First-principles data

| Compound | Symmetry | System | Theory | Remark | Result |
|---|---|---|---|---|---|
| cobalt nickel silicide (Co<sub>2</sub>NiSi<sub>6</sub>) | I4/mmm, #139 | +1.6% biaxial strain in the (110) plane, other dimensions held | PBE | - | mean NN distance 2.342 Å; smallest first-neighbour distance of cobalt 2.329 Å; d<sub>max</sub> from Co to its first coordination shell 2.364 Å |
| vanadium niobium oxide (VNbO<sub>4</sub>) | P2<sub>1</sub>, #4 | spins ferromagnetic | r2SCAN | - | density of electronic states g(E) within roughly 0.4 eV on either side of the Fermi level 0.212 states/eV per atom; degree of spin polarisation around E<sub>F</sub> 88.59 %; highest spin moment of any atom 1.777 μ_B |
| MnSO<sub>4</sub> | Cmcm, #63 | +1.6% uniaxial strain along [010] | SevenNet-0 (machine-learned potential) | - | energy relative to the unstrained structure 0.569 meV per atom; uniaxial normal stress (compression negative) 0.960 GPa |
| europium indium aluminum oxide (EuInAlO<sub>4</sub>) | C2, #5 | - | PBE+U | - | volume 16.6 Å^3/atom |
| ordered W<sub>0.5</sub>Mo<sub>0.5</sub>S<sub>1.25</sub>Se<sub>0.75</sub> | Pm, #6 | +2.4% uniaxial strain along [100] | GW (G0W0 from PBE) | - | calculated lowest direct bandgap 1.733 eV |
| W<sub>2</sub>MoS<sub>4</sub>Se<sub>2</sub> | - | freestanding sheet, +4% biaxial strain in its plane | Stillinger-Weber (force field) | - | energy relative to the unstrained structure 38.46 meV per atom; average in-plane stress σ<sub>2D</sub> (+ tensile, − compressive) 4.795 N/m |
| strontium indium vanadium oxide (Sr<sub>2</sub>InVO<sub>6</sub>) | Fm-3m, #225 | on the lattice of Sr2InTaO6 | PBE | doubtful | hole effective mass m<sub>h</sub>* harmonically averaged over directions 1.302 m0 |
| Ga<sub>4</sub>NP<sub>3</sub> | P-4m2, #115 | +2.25% shear strain between [100] and [001] | PBE | - | mean NN distance 2.249 Å; smallest first-neighbour distance of phosphorus 2.332 Å; d<sub>max</sub> from P to its first coordination shell 2.360 Å |